First-principles data

formula, space group, system, method, work function [eV]
L12 Mg3In, Pm-3m, (221) surface, r2SCAN meta-GGA, 3.79
hexagonal Hf2InP, P6_3/mmc, (10-10) surface, r2SCAN meta-GGA, 3.94
TbNiSi2, Cmcm, "(001) surface, no spin", r2SCAN meta-GGA, 4.13
Ta2VB2, P4/mbm, (310) surface, r2SCAN meta-GGA, 4.36
cubic RhSn, P2_13, (210) surface, r2SCAN meta-GGA, 4.55
orthorhombic MnNiAs, Pnma, (112) surface, r2SCAN meta-GGA, 4.44
Heusler Ru2TiAl, Fm-3m, (331) surface, r2SCAN meta-GGA, 4.33
rhombohedral Cu7Be6, R-3m, (10-17) surface, r2SCAN meta-GGA, 4.72